optB88-vdW//r2SCAN+rVV10 run on SiO2(101) (α-cristobalite, NH2 coverage 4.9 nm⁻²), full inhibitor layer of butanethiol (bound by BuSH + NH2* → C4H9S* + NH3), grafting density 4.9 molecules/nm², 1.63 nm² simulation cell (remark: r2SCAN+rVV10 missed its lab check on layers' densities and losses; the slab has a lower form; this layer may not form) finished: mean per-molecule reaction energy (ΔE) = -0.37 eV, adsorption reaction energy of the weakest-bound molecule in the layer (negative = exothermic) = -0.50 eV
DFT (r2SCAN) run on zinc-blende boron phosphide [F-43m, #216], hafnium-for-boron substitution, q = +1, Hf displaced from the lattice site after relaxation finished: on-site spring constant k_min of hafnium in the most compliant direction = 9.2 eV/Å², on-site force constant of Hf along the intermediate principal axis = 31.3 eV/Å², on-site spring constant k_max of hafnium in the direction of greatest stiffness = 31.3 eV/Å²
r2SCAN-D4//ωB97X-D3(BJ) run on gaseous TiMe2⁻, doublet, anion of: dimethyltitanium finished: electronic energy of the quartet relative to the doublet = 0.17 eV
hybrid DFT (HSE06) run on monoclinic hafnium oxide, fluorine at an interstitial site complexed with hydrogen at an interstitial site, ground-state configuration in each charge state (remark: the supercell may bias an open shell's anisotropy; not checked against measurements) finished: lowest principal value of the elastic dipole tensor for q = +1, E_F = E_VBM (positive = expansive) = -0.7 eV, elastic dipole P_mid (intermediate eigenvalue, positive for outward expansion of the crystal), charge +1, E_F = VBM = 3.2 eV, largest principal value of the elastic dipole tensor in charge state +1 with the Fermi level at the VBM (positive for lattice expansion) = 9.5 eV